First-principles data

r2SCAN+rVV10 run on hexagonal Gd2Ni2Cl in P63/mmc, hexagonal, temperature: 300 (remark: without scattering by electrons or spins; metallic, and in good metals electrons carry most of the heat; the lattice part leaves out scattering by electrons, so may be too high) finished: lattice thermal conductivity in its best direction at 300 K by the Boltzmann equation in r2SCAN = 2.14 W/(m K), mean lattice thermal conductivity with one isotope of each element at 300 K by the Boltzmann equation in r2SCAN = 1.64 W/(m K), lattice thermal conductivity along a at 300 K by the Boltzmann equation in r2SCAN = 2.14 W/(m K), lattice thermal conductivity along b at 300 K by the Boltzmann equation in r2SCAN = 2.14 W/(m K), lattice thermal conductivity along c at 300 K by the Boltzmann equation in r2SCAN = 0.59 W/(m K)
a photodiode's simulation (drift-diffusion from r2SCAN and HSE06, with an input set by hand) run on rhombohedral MgHfO3 (magnesium hafnate) in R-3, rhombohedral, wavelength: 213, thickness: 1200, diameter: 40, bias: 3, gap: HSE06, bands: semilocal, hole mobility: 2 (remark: with an input set by hand; for evenly absorbed light, since the calculation absorbs none) finished: photodiode bandwidth = 0.83 GHz, saturation current density = 531.4 A/cm²
r2SCAN+U run on MgCoZr(PO4)3 in R3c finished: density = 3.36 g/cm³, energy above competing phases = 60 meV/atom
r²SCAN run on La2Al7 in C2/m, (31-2) surface finished: surface energy = 0.9 J/m2
r2SCANh run on GaAl2Sb3 in Cc finished: computed band gap = 1.7 eV
HSE06 with independent particles run on cryolite-type sodium hexafluoroscandate finished: Abbe number on HSE06's bands = 89.5, electronic permittivity by independent particles on HSE06's bands = 1.92, absorption coefficient at 193 nm on HSE06's bands = 0 per μm
r2SCAN+rVV10 run on cubic Bi5Se8 in F-43m, cubic, (100) surface finished: work function = 5.4 eV
r2SCAN+rVV10 run on tetragonal CaGa2SnAs4 in I-42m, tetragonal finished: lattice thermal conductivity along a at 300 K by the Boltzmann equation in r2SCAN = 2.43 W/(m K), lattice thermal conductivity along b at 300 K by the Boltzmann equation in r2SCAN = 2.43 W/(m K), lattice thermal conductivity along c at 300 K by the Boltzmann equation in r2SCAN = 1.89 W/(m K), free path beyond which half of the heat is carried at 300 K by the Boltzmann equation in r2SCAN = 8.1 nm, mean lattice thermal conductivity with one isotope of each element at 300 K by the Boltzmann equation in r2SCAN = 2.26 W/(m K), share of the heat-carrying phonons' scattering that is by four-phonon collisions at 300 K by the Boltzmann equation in r2SCAN = 11.3 %